Calculations on PbNiBiF [P4/nmm] with DFT-PBEsol yield a mean density of states in a window of roughly ±0.2 eV centred on E_F of 0.628 states/eV per atom.